Within PET-OMat-S (machine-learned potential), monoclinic ordered PtGe0.375Si0.625 (Cm, #8) (remark: without LO-TO splitting) is found to have a highest-frequency Γ mode without LO–TO splitting of 383 cm⁻¹.

Within PBE, rhombohedral WTeO6 (R-3, #148) (+2% equibiaxial strain in (0001)) (remark: without LO-TO splitting) is found to have a highest-frequency Γ mode without LO–TO splitting of 926 cm⁻¹.